Simulation summary

TaWCN (space group Pmm2) (uniaxial strain ε = +3% along [001]) was studied in PBE, where its longest Ta bond length in the first coordination shell equals 2.286 Å and its average lateral strain equals -0.617 %.